## CaY₂S₃O [Cm]
HSE06 results
compression modulus: 62 GPa

## Ti3Fe6In2Ga [Immm]
PET-OMat-S (machine-learned potential) results
compression modulus: 131 GPa